Simulation summary

HISS run on Cs2SI4 (I4/mmm) finished: bulk modulus = 7 GPa
PBEsol run on Ba2FeO3 (Immm) finished: bulk modulus = 95 GPa
MACE-MPA-0 (machine-learned potential) run on MgIr2Al3 (P4/mmm) finished: bulk modulus = 122 GPa
Stillinger-Weber (force field) run on CdHg3Se3Te (Cm) finished: bulk modulus = 49 GPa
PBEsol run on Cd2PbSSeTe (I4mm) finished: bulk modulus = 60 GPa
PET-OMat-S (machine-learned potential) run on Ca2IrCuN2 (Pmmm) finished: bulk modulus = 104 GPa
PBEsol run on Mg3CdO4 (C2/m) finished: bulk modulus = 151 GPa
r²SCAN run on Al5P3As2 (Imm2) finished: bulk modulus = 85 GPa